We ran r2SCAN on the (100) surface of ErMnO3 (Pnma) (remark: 4f levels left out) and found that its ionization energy is 4.72 eV.

When a (101̄2) slab of CdMg₂O₃ (P3̄m1) is calculated with r2SCAN, the ionization energy is 5.26 eV.

When the (010) surface of K2GeOS2 (P21/c) is calculated with r2SCAN, the ionization energy is 4.12 eV.

When a (100) slab of NaCl-type magnesium selenide is calculated with r2SCAN, the ionization energy is 5.52 eV.

When a (110) slab of Cd₄OS₃ (Pmn2₁) is calculated with r²SCAN+rVV10, the ionization energy is 6.56 eV.

When a (001) slab of perovskite calcium titanium oxide (Pnma) is calculated with r2SCAN, the ionization energy is 6.40 eV.

We ran r2SCAN on a (112̄0) slab of CdHgSeS (R3m) and found that its ionization energy is 5.75 eV.

When a (0001) slab of Ba₃(AsO₄)₂ (barium orthoarsenate) (R3̄m) is calculated with r²SCAN+rVV10, the ionization energy is 4.89 eV.

When a (11̄1) slab of HfZrO₄ (HZO) (P1̄) is calculated with r²SCAN+rVV10, the ionization energy is 6.90 eV.

When the (001) surface of (HI)(I2) (P-1) is calculated with r²SCAN+rVV10, the ionization energy is 6.23 eV.

When a (112̄0) slab of MnS (manganese(II) sulfide) (P6₃/mmc) is calculated with r2SCAN, the ionization energy is 5.54 eV.

We ran r²SCAN+rVV10 on a (100) slab of beta-sodium thiophosphate and found that its ionization energy is 6.03 eV.